DFT results

HSE06 run on Ag4AlGa3S8 in C2 finished: ρ = 4.436 g/cm^3, average nearest-neighbour interatomic distance = 2.349 Å, lattice constant a = 8.143 Å, lattice parameter b = 10.43 Å, unit-cell parameter c = 8.142 Å, conventional-cell β = 90.00 degrees
r2SCAN run on BaSrPdAl in R3m, (11-20) surface, 11.0 Å film finished: D(E) averaged from about 0.2 eV below to about 0.2 eV above E_F = 0.910 states/eV per atom
r2SCAN run on Ag2InGa2Sn3 in #21 finished: ρ = 7.718 g/cm^3, average nearest-neighbour interatomic distance = 3.080 Å, mean In–neighbor distance (12 nearest neighbors) = 3.153 Å, mean Ga–neighbor distance (12 nearest neighbors) = 3.160 Å
HSE06 run on HfGeO4 (hafnium germanate) in #18 finished: computed smallest valence-to-conduction band gap at the same k-point = 5.046 eV
PBEsol+DMFT run on NiCuIn3 in #156, neutral copper-on-nickel antisite defect, 30-atom cell finished: largest persistent d-electron local moment in the paramagnet = 0.037 Bohr magnetons, max. d-shell μ_inst = 0.937 Bohr magnetons
r2SCAN run on ordered Cu3Ag2Zn0.5Cd0.5 in #38 finished: ΔE_f = 0.1 eV per atom
r2SCAN run on MgCuAs, (11-20) film, about 8 Å thick (on the ordered crystal's own axes), with Zn for the outermost Mg finished: IP = 4.7 eV
HSE06 run on CaMnCl4, gallium at the manganese position in a sheet, 1 in 6 finished: IP = 6.1 eV
HSE06 run on Hf2TaSi2 in #127, (100) face, 13.6 Å film (remark: doubtful: it includes the strain energy of another functional's geometry) finished: surface energy γ = 2.9 J m⁻²
r2SCAN run on chalcopyrite copper gallium telluride in #122, hafnium at the gallium position, 1 in 8 finished: total spin moment m_s of the cell = 1 Bohr magnetons, highest spin moment of any atom = 0.481 Bohr magnetons
HSE06 run on Fe4Ni5, (100)-oriented film, about 11 Å thick ({110} on the underlying cubic axes), with Mn for the outermost Fe (remark: doubtful: the cells may be in different spin or electronic states, so their differences needn't come from the stated change) finished: work function φ = 3.8 eV
LDA (VWN) run on CaCuO2 in #123, tungsten at the calcium position, 25% W finished: D(E) averaged from about 0.4 eV below to about 0.4 eV above E_F = 0.410 states/eV per atom
HSE06 run on MgSeO4 (magnesium selenate) in #82, niobium at the selenium position, 1 in 8 finished: total spin moment m_s of the cell = 1 Bohr magnetons, highest spin moment of any atom = 0.252 Bohr magnetons
PBEsol run on ordered Hf0.25Ti0.75TaSi in #38 finished: V/N = 16 Å^3/atom
PBEsol+DMFT run on MgScRh4 in #216, neutral scandium vacancy, 24-atom cell finished: largest persistent d-electron local moment in the paramagnet = 0.131 Bohr magnetons, max. d-shell μ_inst = 1.229 Bohr magnetons
HSE12s run on In3Al2PSb4 in R3m finished: computed bandgap = 0.2 eV